Computed values

With rev-vdW-DF2, we obtain for F at a subsurface interstitial site of Si-terminated TaSi2(10-12) (the most weakly bound atom of an adsorbed layer of 9.8 F atoms/nm² (10 per cell), with the others left on the surface, most stable site 2.15 to 4.3 Å deep) (remark: this method missed its lab check on pure metals; the layer reconstructs the surface, and other reconstructions may be lower; metastable, as a structure with a displaced host atom lies lower; reference state: metastable, as a structure with a displaced host atom lies lower) an energy with respect to surface-adsorbed F of 3.23 eV.
Calculations on subsurface interstitial F under the Si/Ti-terminated Ti5Si3(0001) surface (the most weakly bound atom of an adsorbed layer of 10.4 F atoms/nm² (5 per cell), with the others left on the surface, most stable site up to 2.15 Å deep) with BEEF-vdW on rescaled rev-vdW-DF2 geometries (remark: the same calculation in rev-vdW-DF2 missed its lab check on pure metals; reference state: metastable, as a structure with one of the layer's atoms under the surface lies lower) yield an energy with respect to surface-adsorbed F of -1.26 eV.
With BEEF-vdW on rescaled rev-vdW-DF2 geometries, we obtain for interstitial F beneath the Al-terminated (110) surface of γ-TiAl (indices of the four-atom cell, the most weakly bound atom of an adsorbed layer of 10.2 F atoms/nm² (7 per cell), with the others left on the surface, most stable site up to 2.15 Å deep) (remark: the same calculation in rev-vdW-DF2 missed its lab check on pure metals; metastable, as a structure with another adatom moved lies lower) an energy with respect to surface-adsorbed F of 2.50 eV.
Calculations on F in a subsurface interstitial site below the Si-terminated (10-11) face of MoSi2 in its hexagonal form (the most weakly bound atom of an adsorbed layer of 5.6 F atoms/nm² (4 per cell), with the others left on the surface, most stable site up to 2.15 Å deep) with BEEF-vdW on rescaled rev-vdW-DF2 geometries (remark: the same calculation in rev-vdW-DF2 missed its lab check on pure metals; metastable, as a structure with a displaced host atom lies lower) yield an energy with respect to surface-adsorbed F of 4.94 eV.
With rev-vdW-DF2, we obtain for interstitial F in the subsurface of Co/Si-terminated CoSi(100) (the most weakly bound atom of an adsorbed layer of 5.1 F atoms/nm² (4 per cell), with the others left on the surface, most stable site up to 2.15 Å deep) (remark: this method missed its lab check on pure metals) an energy with respect to surface-adsorbed F of 4.46 eV.
With r²SCAN+rVV10 on rescaled rev-vdW-DF2 geometries, we obtain for F at a subsurface interstitial site of Si-terminated NiSi2(111) (the most weakly bound atom of an adsorbed layer of 9.8 F atoms/nm² (5 per cell), with the others left on the surface, most stable site 2.58 to 5.16 Å deep) (remark: the same calculation in rev-vdW-DF2 missed its lab check on pure metals; reference state: metastable, as a structure with another adatom moved lies lower) an energy with respect to surface-adsorbed F of 3.94 eV.